ωB97M-V//r2SCAN+rVV10 run on α-cristobalite SiO₂(101) terminated by 4.9 non-geminal single silanol groups per nm², reaction O-H* + Ta(NMe2)5 → O-Ta(NMe2)4* + HNMe2 (first ligand exchange), 1.63 nm² slab cell (remark: r2SCAN+rVV10 missed its lab check on barriers; a lower path may exist; the saddle may be that of another motion) finished: energy barrier from a local minimum to a saddle point, largest along the path = 0.13 eV
RPBE//r2SCAN+rVV10 run on otherwise clean Si(001)-2×1, with one C atom in the nearest like top site that isn't bonded to the site, reaction PH2* → PH* + H* (decomposition of an adsorbed fragment; the group's H moves to a surface Si atom that is two bonds from its site) at the two atoms of one dimer (Si-PH2 and Si-H), 2.36 nm² cell (remark: r2SCAN+rVV10 missed its lab check on barriers; a bare dimer is flat rather than buckled in some state) finished: activation energy = 1.07 eV, reverse barrier = 0.68 eV
HSE06-D3(BJ)//r2SCAN+rVV10 run on Si₀.₅Ge₀.₅(001)-(2×1) at the Si in-plane lattice parameter (ε = −2.0%), otherwise clean, reaction SiHCl* → SiCl* + H* (decomposition of an adsorbed fragment; the group's H moves to a surface Si atom that is two bonds from its site) bridging the two atoms of one dimer (Si and Si), 2.36 nm² slab cell (remark: r2SCAN+rVV10 missed its lab check on barriers; one random arrangement of the alloy) finished: activation energy = 1.36 eV, reverse barrier = 1.13 eV
r2SCAN+rVV10 run on unpassivated GaP(110) surface, etch step CH3Cl(g) → CH3 (on 1 P) + Cl (on 1 Ga) (CH3Cl breaking its C-Cl bond), lateral cell area of 1.25 nm² (remark: not checked against measurements) finished: forward activation barrier starting from the adsorbed reactant = 0.66 eV, ETS − E_separated reactants = 0.07 eV, reverse barrier = 1.92 eV, highest overall barrier between any state and a later state on the energy profile = 0.66 eV
RPBE//r2SCAN+rVV10 run on bare InP (110) surface, reaction H2S(g) → SH* + H* (dissociative adsorption; SH goes to the In atom and H to the P atom) at two top atoms that face each other across a trough (bare In and bare P), periodic cell with a 1.47 nm² cross section (remark: r2SCAN+rVV10 missed its lab check on barriers) finished: E(TS) − E(adsorbed reactants) = 0.20 eV, barrier height measured from the separated reactants = -0.12 eV, reverse barrier = 0.26 eV
r2SCAN+rVV10 run on amorphous Si₃N₄ functionalized with NH₂ (4.3/nm²) and NH (4.3/nm²), etch step (*N)3SiF + HCl(g) → (*N)2SiClF + *NH (HCl breaking the Si-N back bond), at the silicon atom that originally has one 1.60 Å Si-F bond and 1.73, 1.76 and 1.78 Å Si-N bonds, losing the 1.73 Å bond, 1.16 nm² per cell (remark: this method missed its lab check on barriers; a higher saddle may lie on the way; a lower path may exist; a proton is already shared or passed in the adsorbed state; its edge-sharing tetrahedra may be unusually reactive; one patch of a glass that a learned potential made; one site of one small amorphous model; the surface is metastable, as it has a lower form) finished: E(TS) − E(adsorbed reactants) = 1.65 eV
r2SCAN+rVV10 run on SrTiO₃ in non-crystalline form, reaction Sr-O + H2 → Sr-H + H-O of one molecule with one Sr-O bond, for the bond with the lowest-energy transition state found (remark: barely checked against measurements; a learned potential made the glass; probably about 0.2 eV too low, to judge by coupled cluster on molecules; the search is unsure in glasses with a metal; reducing the cations instead may be far more favourable; the attacked bond doesn't fully break; includes the molecule's move from another atom, where it may react more easily) finished: activation energy relative to the molecule's lowest-energy state next to the bond = 0.24 eV
rev-vdW-DF2//r2SCAN+rVV10 run on otherwise Cl-terminated Ge(001)-(2×1), reaction I* + H* → HI(g) (recombinative desorption) at the two atoms of one dimer (Ge-I and Ge-H), 2.56 nm² slab cell (remark: r2SCAN+rVV10 missed its lab check on barriers; the saddle covers only part of the step) finished: activation energy = 1.19 eV, Eb,rev referenced to the adsorbed products = 0.26 eV, overall reaction barrier, maximum energy rise from any state to a subsequent state, including product desorption = 1.83 eV